DFT results

Calculations on Zr4N2TeSe [P-6m2] with PBEsol yield an intrinsic resistivity at 300 K of 26.6 micro-ohm cm.